DFT results

Within DFT-r2SCAN, orthorhombic NbSe5 (#63) is found to have a total magnetic moment per atom of 0.00 μB/atom.
Within DFT-r2SCAN, rhombohedral ThNF (#166) is found to have a total magnetic moment per atom of 0.00 μB/atom.
Within DFT-r2SCAN, orthorhombic CdCa3O4 (#59) is found to have a total magnetic moment per atom of 0.00 μB/atom.
monoclinic GaNi2Y4Ge4 (#12) was studied in DFT-r2SCAN, where its total magnetic moment per atom equals 0.00 μB/atom.